Compound, Space group, Case, Theory, Result
K2RbCl3, I4/mmm, -, DFT (PBEsol), mean atomic volume 32.1 Å³/atom
α-Co, -, "(0001) slab, 18.1 Å film", DFT (PBEsol), net magnetic moment μ 1.68 Bohr magnetons per atom